First-principles data

ZrSnSe4, sheet, +2% biaxial strain in its plane; DFT (PBEsol); average nearest-neighbor distance ⟨d_NN⟩: 2.694 Å; out-of-plane distance between the outermost atoms: 3.130 Å; shortest bond length from Se to its first coordination sphere: 2.683 Å; longest Se bond length in the first coordination shell: 2.798 Å